| formula | space group | functional | remark | excess enthalpy over a mechanical mixture of P-42m CuGa2Te4 and P-42m CuIn2Te4 [meV/atom] |
|---|---|---|---|---|
| GaInCuTe4 | P222 | DFT-HSE06 | doubtful: it includes the strain energy of another functional's geometry | 4.467 |
| Cu2InGa3Te8 | F222 | mBEEF | doubtful: it includes the strain energy of another functional's geometry | 5.094 |